DFT results

With sX-LDA, we obtain for monoclinic ordered Sr$_{0.5}$Ca$_{0.5}$AgO$_{2}$ (C2/c) (remark: doubtful: it includes the strain energy of another functional's geometry) an energy relative to the P-1 order of 2.539 meV/atom.